DFT results

With r2SCAN+rVV10, we obtain for C8H16I4O4U (space group P21/c) a mean Bader charge (U) of 2.18 e, a mean Bader charge (H) of 0.06 e, a mean Bader charge (C) of 0.44 e, a mean Bader charge (O) of -1.13 e and a mean Bader charge (I) of -0.55 e.

Calculations on NaTlInCl3 (space group P21/m) with hybrid DFT (HSE06) yield a computed least direct gap of 1.28 eV, a computed band gap with spin-orbit coupling of 1.16 eV and a computed least direct gap with spin-orbit coupling of 1.16 eV.